Calculated properties

formula  space group  theory  result
Na2Si7As6  C2/m  r2SCAN+rVV10  volume per atom 23.1 Å^3/atom
KTcO4  Pbcn  r2SCAN+rVV10  ρ 3.27 g cm⁻³; E_hull (compound itself excluded from the hull) 23 meV atom⁻¹; E_coh 5.00 eV per atom
TiSi2O6  C2/c  r2SCAN meta-GGA  volume per atom 14.0 Å^3/atom
ScGaTe3  Pnma  r2SCAN meta-GGA  ρ 5.07 g cm⁻³; E_hull (compound itself excluded from the hull) -14 meV atom⁻¹; E_coh 3.67 eV per atom